Simulation summary

## O at an interstitial site in low-density amorphous InGaZnO4, ρ = 5.24 g cm⁻³, site relaxing to an O–O peroxide dimer in the 0 charge state, with two Ga neighbors at 1.94 and 1.97 Å on one end, Zn at 1.97 Å and In at 2.34 Å on the other
hybrid DFT (HSE06) results
remark: a learned potential made the glass; not checked against measurements, and a related check on crystals missed; a single hole may be bound too weakly; one site in one model; includes a lasting rearrangement of the glass
transition level below conduction band (0/-1): 0.76 eV
transition level below conduction band (-1/-2): 1.01 eV
transition level above valence band (0/-1): 1.90 eV
transition level above valence band (-1/-2): 1.65 eV